K2CdGeSeS3 in Cm, #8 | HSE06 | ΔH_mix relative to K2CdGeSe4 (I-42m) and K2CdGeS4 (I-42m): 3.367 meV atom⁻¹